Simulation summary

Compound  Symmetry  Theory  Remark  Energy of mixing from Ni and Co in the Fm-3m structure [meV/atom]
L10 CoNi  P4/mmm  RPA@PBEsol  doubtful: it includes the strain energy of another functional's geometry  -19.98